DFT results

Calculations on the Nb_Hf–Lu_Hf pair in monoclinic HfO2 in P21/c with r²SCAN yield a minimum computed energy of the pair at 4.54 Å relative to the pair at its shortest separation (total charge 0) of 0.17 eV. With r²SCAN, we obtain for the Zn_Si–N_Si pair in diamond cubic Si a minimum computed energy of the pair at 3.85 Å relative to the pair at its shortest separation (total charge -1) of 1.37 eV, a minimum computed energy of the pair at 4.52 Å relative to the pair at its shortest separation (total charge -1) of 1.68 eV and a minimum computed energy of the pair at 5.45 Å relative to the pair at its shortest separation (total charge -1) of 1.70 eV. With r²SCAN, we obtain for the Al_Zn–Al_Zn pair in zincite (ZnO) a minimum computed energy of the pair at 4.56 Å relative to the pair at its shortest separation (total charge +2) of -0.26 eV. Calculations on Si on Ga's site next to a vacancy of N in wurtzite GaN in P63mc with r²SCAN (remark: Si_Ga–v_N(+4) may not be converged) yield a minimum computed energy of the pair at 3.23 Å relative to the pair at its shortest separation (total charge +4) of -0.34 eV, a minimum computed energy of the pair at 3.73 Å relative to the pair at its shortest separation (total charge +4) of -0.53 eV, a minimum computed energy of the pair at 3.74 Å relative to the pair at its shortest separation (total charge +4) of -0.57 eV and a minimum computed energy of the pair at 4.54 Å relative to the pair at its shortest separation (total charge +4) of -0.67 eV.